First-principles data

[rev-vdW-DF2] 5-layer stack of WS2 in AbA BcB CbC BaB AbA stacking, sites lettered from the bottom, anions in capitals (remark: not checked against measurements): site-averaged electrostatic potential difference φ_2 − φ_1 (layers indexed bottom to top) = -52.4 mV, site-averaged electrostatic potential difference φ_3 − φ_2 (layers indexed bottom to top) = -0.5 mV, site-averaged electrostatic potential difference φ_4 − φ_3 (layers indexed bottom to top) = -60.8 mV, site-averaged electrostatic potential difference φ_5 − φ_4 (layers indexed bottom to top) = -8.8 mV
[DFT-LDA] 5-layer stack of BN in Ab Ca Bc Ab Ba stacking, sites lettered from the bottom, anions in capitals (remark: not checked against measurements): site-averaged electrostatic potential difference φ_2 − φ_1 (layers indexed bottom to top) = -131.8 mV, site-averaged electrostatic potential difference φ_3 − φ_2 (layers indexed bottom to top) = -147.7 mV, site-averaged electrostatic potential difference φ_4 − φ_3 (layers indexed bottom to top) = -145.2 mV, site-averaged electrostatic potential difference φ_5 − φ_4 (layers indexed bottom to top) = -19.6 mV
[HSE06 on r2SCAN+rVV10 geometries] MoTe2 (H phase, 3 layers, stacking: AbA CaC AbA), sites lettered from the bottom, anions in capitals (remark: not checked against measurements): site-averaged electrostatic potential difference φ_2 − φ_1 (layers indexed bottom to top) = 56.9 mV, site-averaged electrostatic potential difference φ_3 − φ_2 (layers indexed bottom to top) = -56.9 mV
[HSE06 on r2SCAN+rVV10 geometries] 3-layer stack of GaS in AbbA BaaB AbbA stacking, sites lettered from the bottom, anions in capitals (remark: not checked against measurements): site-averaged electrostatic potential difference φ_2 − φ_1 (layers indexed bottom to top) = 7.2 mV, site-averaged electrostatic potential difference φ_3 − φ_2 (layers indexed bottom to top) = -7.2 mV
[DFT-LDA] a 3-layer stack of InSe in AbbA BccB CaaC stacking, sites lettered from the bottom, anions in capitals (remark: not checked against measurements): site-averaged electrostatic potential difference φ_2 − φ_1 (layers indexed bottom to top) = 3.8 mV, site-averaged electrostatic potential difference φ_3 − φ_2 (layers indexed bottom to top) = -30.9 mV
[DFT-LDA] 3-layer stack of WSi2N4 in AbBcBbA BaAcAaB AbBcBbA stacking, sites lettered from the bottom, anions in capitals (remark: not checked against measurements): site-averaged electrostatic potential difference φ_2 − φ_1 (layers indexed bottom to top) = 6.1 mV, site-averaged electrostatic potential difference φ_3 − φ_2 (layers indexed bottom to top) = -6.1 mV
[rev-vdW-DF2 with spin-orbit coupling] stack of α-In2Se3 (fourfold side down), α-In2Se3 (fourfold side down) and α-In2Se3 (fourfold side up) (bottom to top) in AbBcA BcCaB CbAaC stacking, sites lettered from the bottom, anions in capitals (remark: not checked against measurements; rough, as the gap is nearly or fully closed): site-averaged electrostatic potential difference φ_2 − φ_1 (layers indexed bottom to top) = -787.8 mV, site-averaged electrostatic potential difference φ_3 − φ_2 (layers indexed bottom to top) = 108.7 mV
[rev-vdW-DF2] 4-layer stack of GaSe in AbbA BccB AbbA BccB stacking, sites lettered from the bottom, anions in capitals (remark: not checked against measurements): site-averaged electrostatic potential difference φ_2 − φ_1 (layers indexed bottom to top) = -13.3 mV, site-averaged electrostatic potential difference φ_3 − φ_2 (layers indexed bottom to top) = 26.5 mV, site-averaged electrostatic potential difference φ_4 − φ_3 (layers indexed bottom to top) = -37.8 mV
[HSE06 on r2SCAN+rVV10 geometries] a 5-layer stack of MoS2 in AbA BcB CaC BcB CbC stacking, sites lettered from the bottom, anions in capitals (remark: not checked against measurements): site-averaged electrostatic potential difference φ_2 − φ_1 (layers indexed bottom to top) = -43.4 mV, site-averaged electrostatic potential difference φ_3 − φ_2 (layers indexed bottom to top) = -50.6 mV, site-averaged electrostatic potential difference φ_4 − φ_3 (layers indexed bottom to top) = 49.6 mV, site-averaged electrostatic potential difference φ_5 − φ_4 (layers indexed bottom to top) = -6.7 mV
[rev-vdW-DF2 with spin-orbit coupling] a 4-layer stack of WSe2 in AbA BcB AbA BaB stacking, sites lettered from the bottom, anions in capitals (remark: not checked against measurements): site-averaged electrostatic potential difference φ_2 − φ_1 (layers indexed bottom to top) = -40.3 mV, site-averaged electrostatic potential difference φ_3 − φ_2 (layers indexed bottom to top) = 49.6 mV, site-averaged electrostatic potential difference φ_4 − φ_3 (layers indexed bottom to top) = -8.8 mV
[r2SCAN+rVV10] a 4-layer stack of MoSe2 in AbA BcB AbA BcB stacking, sites lettered from the bottom, anions in capitals (remark: not checked against measurements): site-averaged electrostatic potential difference φ_2 − φ_1 (layers indexed bottom to top) = -38.5 mV, electron transfer into layer 2 from the underlying layer 1 = 1.42 ×10¹² cm⁻², site-averaged electrostatic potential difference φ_3 − φ_2 (layers indexed bottom to top) = 46.0 mV, electron transfer into layer 3 from the underlying layer 2 = -1.54 ×10¹² cm⁻², site-averaged electrostatic potential difference φ_4 − φ_3 (layers indexed bottom to top) = -53.9 mV, electron transfer into layer 4 from the underlying layer 3 = 1.57 ×10¹² cm⁻²
[rev-vdW-DF2] stack of α-In2Se3-type In2S3 (fourfold side down), α-In2Se3-type In2S3 (fourfold side down) and α-In2Se3-type In2S3 (fourfold side up) (bottom to top) in AbBcA BcCaB CbAaC stacking, sites lettered from the bottom, anions in capitals (remark: not checked against measurements; rough, as the gap is nearly or fully closed): site-averaged electrostatic potential difference φ_2 − φ_1 (layers indexed bottom to top) = -1126.1 mV, site-averaged electrostatic potential difference φ_3 − φ_2 (layers indexed bottom to top) = 96.3 mV